Calculated properties

(0001)-oriented wurtzite Al0.67Sc0.33N between shorted (111)-oriented platinum electrodes, t = 8 cation planes, chain-ordered alloy with zigzag chains of the less abundant cation, fcc Pt lattice-matched to the film by strain, abrupt single-domain model, top interface with a complete Hf layer in place of the film's outermost cations, P away from the top interface by r2SCAN+rVV10 (remark: not checked against measurements) -> top-interface n-type SBH change from its stoichiometric value 0.66 eV
amorphous indium gallium oxide with an atomic In:Ga ratio of 2:1, O atom (bonded to 2 In and 1 Ga; to 3 In and 1 Ga without the defect; 2.75 Å from the defect) at an O vacancy (charge +2; the missing O was bonded to 2 In and 1 Ga; nearest metals Ga at 2.0 Å, In at 2.0 Å, In at 2.5 Å, In at 3.4 Å and In at 3.4 Å) by DFT-r2SCAN (remark: such values missed their lab check; a learned potential made the glass) -> ¹⁷O quadrupolar coupling constant C_Q 5.54 MHz, asymmetry ηQ of the quadrupole coupling tensor 0.06
model 2 of an amorphous SiO2 film on amorphous InGaZnO4, In atom (bonded to 5 O at 2.06 to 2.25 Å; 2.8 Å from the defect's centre; 0.3 Å into the amorphous SiO2 from the interface) at a Ga vacancy with added H (charge +2; spin moment 2 μB; 2.2 Å into the amorphous InGaZnO4 from the interface) in a stack by HSE06 ΔSCF (remark: atoms' shifts narrowly missed their lab check; one small model of the interface; the mean of any spin-split line; includes a wider rearrangement of the stack; atoms move off their sites) -> In 3d BE shift vs. the same atom without the defect 1.11 eV
MoP [P-6m2], Hf migration by the vacancy mechanism, on Mo's site, paired with a vacancy of Mo by PBEsol on r2SCAN geometries (remark: not checked against measurements; a structure wasn't relaxed in its final electronic state; a saddle isn't fully relaxed; activation energies built on it missed their lab check) -> activation energy for migration within the (001) plane 4.15 eV, upper limit on the migration energy for diffusion in all three dimensions 5.67 eV, highest saddle-point energy for solute jumps, relative to the most stable solute–vacancy pair 3.27 eV
one H atom on free-standing monolayer 1H-WS2 with two S vacancies, one in each face and as close as they can be, at the transition state for passing through by HSE06-D3(BJ) on r2SCAN+rVV10 geometries -> total magnetic moment 1 μB, calculated E_LUMO − E_HOMO at Γ (79 sheet atoms per periodic cell) 0.91 eV
amorphous In-Ga-Zn-O (In:Ga:Zn = 3:2:1), O atom (bonded to 2 In, 1 Ga and 1 Zn; 3.44 Å from the defect) at interstitial H (charge -1; as H on metal; nearest metals In at 1.8 Å, Ga at 1.9 Å, Ga at 2.3 Å, In at 2.6 Å and Ga at 3.7 Å) by DFT-r2SCAN (remark: such values missed their lab check; a learned potential made the glass; usually not the lowest form at this charge; includes a lasting rearrangement of the glass; the sign means little, as η is near 1) -> ¹⁷O quadrupolar coupling constant C_Q 3.34 MHz, asymmetry ηQ of the quadrupole coupling tensor 0.99
CH3 on the (321) surface of molybdenum precovered with 3.6 N(CH3)2 species per nm², surface cell area 1.11 nm² by RPBE//rev-vdW-DF2 (remark: the same calculation in rev-vdW-DF2 missed its lab check on clean surfaces) -> adsorption energy, with more negative values meaning stronger binding -1.43 eV, coverage-induced change in adsorption energy from the clean surface (positive if weaker) 0.91 eV
amorphous In-Ga-Zn-O (In:Ga:Zn = 1:1:4), Zn atom (bonded to 4 O; to 5 O without the defect; 2.41 Å from the defect) at interstitial H (charge +1; as a hydroxyl; nearest metals Zn at 2.4 Å, Zn at 2.5 Å, Zn at 2.5 Å, Zn at 2.7 Å and In at 3.2 Å) by HSE06 on r2SCAN geometries (remark: such values missed their lab check; a learned potential made the glass) -> ⁶⁷Zn NQCC (C_Q) -21.7 MHz
gas-phase reaction RuBr3 + SiH4 → RuHBr2 + SiH3Br by CCSD(T)//PBE0-D3(BJ) (remark: not checked against measurements; the program warned about an electronic state) -> reaction enthalpy at 298 K -40.4 kJ/mol
α-aluminum oxide, Ge_Al defect, overall spin moment 1 μB when the defect charge is -2, 0 μB when it is -3 by DFT-HSE06 (remark: one charge is never the lowest (negative U)) -> mass-weighted lattice relaxation ΔQ between the -2 and -3 charge states 3.46 amu^½ Å, largest single-atom relaxation between charge states -2 and -3 0.59 Å
SiCl4 adsorbate on tetragonal MoSi2(112) (Si termination) precovered with C6H6 at 1.8 nm⁻², surface cell area 1.65 nm² by rev-vdW-DF2 -> longest Cl-Si bond length in the adsorbate 2.04 Å
dissociative attachment process e + PCl2(NiPr2) → Cl + PCl(NiPr2)⁻ in the gas phase by r2SCAN-D4//ωB97X-D3(BJ) (remark: not checked against measurements) -> 0 K thermochemical limit for the reaction 2.27 eV
4H-silicon carbide, vanadium substituting for silicon complexed with a silicon vacancy, at the h site of Si and the k site of Si, spin moment 2 μB in charge state -1 and 1 μB in charge state -2 by HISS (remark: the spin is unsure) -> mass-weighted lattice relaxation ΔQ between the -1 and -2 charge states 1.30 amu^½ Å, largest single-atom relaxation between charge states -1 and -2 0.12 Å
m-phase Hf0.75Zr0.25O2 (P21/c) with a germanium content of 6.25% of all cations, σ = 0, single SQS configuration, Hf23Zr7Ge2O64 by DFT-HSE06 (remark: not checked against measurements) -> smallest pseudocubic lattice constant 5.114 Å, middle pseudocubic lattice parameter 5.129 Å, largest pseudocubic lattice parameter 5.333 Å
Sb2Te3, recoiling Sb atom, tetradymite structure, bonded to 6 Te, 140-atom cell at 0 K, at r2SCAN+rVV10's lattice, kicked about 3° off [11-20], 43° from pointing at a bonded neighbour, on a line that passes 0.2 Å from the Sb atom 4.3 Å ahead, one trajectory after a recoil of 7.57 eV by r2SCAN molecular dynamics -> PKA displacement magnitude Δr(t = 8.04 fs) 0.28 Å, PKA displacement magnitude Δr(t = 11.33 fs) 0.39 Å, PKA displacement magnitude Δr(t = 18.04 fs) 0.61 Å, PKA displacement magnitude Δr(t = 25.1 fs) 0.83 Å, PKA displacement magnitude Δr(t = 36.98 fs) 1.16 Å, PKA displacement magnitude Δr(t = 52.15 fs) 1.48 Å
monoclinic hafnia, F_O defect, +1 charged defect at the triply coordinated oxygen position by r2SCAN + T-matrix (remark: not checked against measurements; the defect's scattering is probably a little low; a charged defect's resonance can depend on the cell's size; the host's anharmonic force constants fit less well than usual) -> f_res,min from the phonon scattering phase shifts, sharp or broad resonance 6.7 THz